Calculated properties

Crystal, Case, Method, Remark, log K at 25 °C
aqueous-phase ligand exchange between [NbO(OH)₃(H₂O)₂] and H₂O₂ yielding [NbO(O₂)(OH)(H₂O)₃] + H₂O, "ligand, in any protonation state: peroxide", PBE0-D3(BJ)/SMD//B3LYP-D4 with 12 explicit outer waters, "not checked against measurements, and ωB97M-V/SMD's mean absolute error on binding constants is 1.8 log units", 7.6
aqueous-phase ligand exchange between [MoO(O₂)₂(H₂O)₂] and H₂O₂ yielding [MoO(H₂O₂)(O₂)₂(H₂O)] + H₂O, "ligand, in any protonation state: peroxide", ωB97M-V/C-PCM//B3LYP-D4 with no outer waters, "not checked against measurements, and ωB97M-V/SMD's mean absolute error on binding constants is 8.1 log units", -3.5